First-principles data

With r²SCAN+rVV10, we obtain for a Pt atom (in C9H15Pt; bonded to 8 C) of the adsorbed product of the step Pt(MeCp)Me3 → C9H15Pt* + H* (Pt(MeCp)Me3 dissociates at a C-H bond of the ring's methyl) on Pt(111), with a quarter layer of O in fcc hollows (2×2) (coverage 0.94 per nm²) (remark: the program warned about the relaxation's electronic state; the product may have lower forms) a d_min(Pt–C) of 2.05 Å, a d_max(Pt–C) of 2.48 Å and a z coordinate relative to the highest non-hydrogen atom of the slab without adsorbate of 3.5 Å.